Computed values

monoclinic Ni3Al4 [C2/m, #12], (110) surface, film thickness 3.6 Å / DFT (PBE) (remark: doubtful: it includes the strain energy of another functional's geometry) / surface formation energy 1.60 J/m²
CaPbB4C4 [I422] / optB88-vdW / atomic volume 11.6 A^3/atom
ScSbSe2Te [R3m], sheet, 1 layer / DFT-LDA / calculated band gap 0.59 eV
tetragonal diiron silicide (Fe2Si) [I4/mmm, #139] / DFT (PBEsol) / density of states N(E) averaged over approximately E_F ± 0.2 eV 0.739 states/eV per atom / ⟨v_F⟩ 2.930 10⁵ m/s / spin polarisation of the electronic states near the Fermi level 31.82 % / highest spin moment of any atom 1.170 μB
double perovskite cesium sodium yttrium fluoride, neutral interstitial hydrogen atom (H_i), 30-atom host supercell, chemical potentials taken from the elemental phases / DFT-LDA (remark: doubtful: it includes the strain energy of another functional's geometry) / defect formation energy 3.33 eV
AlIn3Sb3N [R3m] / DFT (PBEsol) / formation energy per atom 0.01 eV per atom
wurtzite CdS [P63mc], (10-10) surface, 10.7 Å film / DFT-LDA / electron affinity 4.85 eV [expt.: CdS (P63mc): electron affinity 4.5 eV]
monoclinic iridium ditelluride (IrTe2) [C2/m, #12], (100) surface, film thickness 10.1 Å / DFT (PBE) / avg. NN distance r_NN 2.610 angstrom / height difference between the highest and lowest nuclei in the film 8.527 angstrom / minimum distance between any two atoms 2.555 angstrom
Zr3Ga2 [P4/mbm], (100) surface, 3.6 Å film / DFT (r2SCAN) / density of states N(E) averaged over approximately E_F ± 0.2 eV 1.430 states/eV per atom
Al2AsBi [P3m1], (11-20) surface, 4.2 Å film / DFT (PBE) / IP 4.98 eV
tetragonal Li3AgCl3Br [I4mm, #107], (100) surface, film thickness 12.9 Å / HSE06@PBE / calculated band gap 4.07 eV
tetragonal Fe2Ni [I4/mmm, #139], (110) surface, film thickness 5.3 Å / DFT (PBE) / surface formation energy 2.35 J/m²
trigonal Hf2ZrC3 [P-3m1, #164] / SevenNet-0 (machine-learned potential) / formation energy per atom -0.96 eV per atom
SiCO4 [P21], Ga substituting for C, 1 in 4 / DFT (PBEsol) / lattice parameter along the a axis 4.631 angstrom / b 4.670 angstrom / c 6.371 angstrom / mean distance between the dopant and its 4 nearest neighbours 1.828 angstrom / relative change in volume per atom 16.07 %
orthorhombic thallium(I) fluoride [Pbcm, #57], isolated sheet, 1-layer-thick film / rev-vdW-DF2 / IP 5.93 eV
orthorhombic CoMnP [Pnma, #62] / DFT (PBEsol) / density of states N(E) averaged over approximately E_F ± 0.4 eV 0.522 states/eV per atom / spin polarisation of the electronic states near the Fermi level -18.11 % / highest spin moment of any atom 2.607 μB
orthorhombic HfSnSiGeO8 [Imm2, #44] / DFT (PBE) / ρ 6.741 g cm⁻³ / avg. NN distance r_NN 1.888 angstrom / average bond length from Sn to its 6 closest atoms 2.074 angstrom / average bond length from Hf to its 6 closest atoms 2.074 angstrom
hcp lanthanum [P6_3/mmc, #194], (0001) surface, film thickness 11.9 Å / rev-vdW-DF2 / calculated band gap 0.00 eV [expt.: bulk La (fcc, Fm-3m): band gap 0 eV (a metal, no gap)]
rhombohedral WSiC2 [R3m, #160], (11-20) surface, film thickness 9.3 Å / PET-OMat-S (machine-learned potential) / surface formation energy 1.91 J/m²
rhombohedral ordered Hf0.2Zr0.6Ti0.2N [R3m, #160] / r2SCAN+SOC / density of states N(E) averaged over approximately E_F ± 0.4 eV 0.332 states/eV per atom
rhombohedral ordered Al0.5Ga0.5N [R-3m, #166], neutral aluminum vacancy (VAl), 52-site supercell / DFT (PBE) / calculated largest eigenvalue gap in the neighborhood of the Fermi level 2.447 eV / calculated ε(lowest unoccupied) − ε(highest occupied) 0.000 eV
hexagonal potassium phosphide (K3P) [P6_3/mmc, #194], (0001) surface, film thickness 20.3 Å / DFT (r2SCAN) / IP 2.06 eV
monoclinic ordered W0.5Mo0.5O2 [Cm, #8], isolated sheet, 1-layer-thick film / PBE+D3(BJ) / reciprocal of the direction-averaged inverse hole effective mass 0.777 m0
vanadium tetrafluoride (VF4), substitutional oxygen on the fluorine site (O_F) (1-fold site) in a sheet, doped with 12.5% oxygen / DFT-LDA / areal strain based on area per atom 1.983 %